DFT results

- Si-O cleavage in SiF3-OPO(OH)2 (cluster model of PSG, etchant: OH⁻, solvent: water), 3 extra explicit H2O, [etchant] = 1 M, associative pathway: ωB97M-V/SMD//B3LYP-D4 (remark: this method missed its lab check) electronic energy of the pre-reaction complex with respect to the separated reactants -172.9 kJ mol⁻¹, electronic energy of TS1 (Si–O bond formation and H transfer) relative to the separated reactants -162.2 kJ mol⁻¹, adduct-intermediate electronic energy measured from the reactants at infinite separation -218.4 kJ mol⁻¹, ΔE(TS2, Si–O cleavage) relative to separated reactants -187.2 kJ mol⁻¹, electronic energy of the post-reactive complex measured from the reactants at infinite separation -217.1 kJ mol⁻¹
- the aqueous cleavage of the Ga-O bond of [Ga(OH)3-OSi(OH)3]⁻ (a cluster model of a silicate of Ga) by F⁻, 3 further explicit waters, etchant at 1 mol/L, a path on which the metal first binds the new group: ωB97M-V/SMD//B3LYP-D4 (remark: this method missed its lab check; continuum solvation is poor at so high a charge; includes the metal's uptake of water; the metal may hold too few waters; forms with a further bridge, which can be much lower, were left out) electronic energy of the pre-reaction complex with respect to the separated reactants -64.4 kJ mol⁻¹, relative electronic energy of TS1 (Ga–F bond forming, separated reactants = 0) -49.7 kJ mol⁻¹, relative electronic energy of the intermediate with the bond uncleaved and a new ligand other than water at the metal center (separated reactants = 0) -53.9 kJ mol⁻¹, ΔE(TS2, Ga–O cleavage) relative to separated reactants -22.8 kJ mol⁻¹, electronic energy of the post-reactive complex measured from the reactants at infinite separation -34.9 kJ mol⁻¹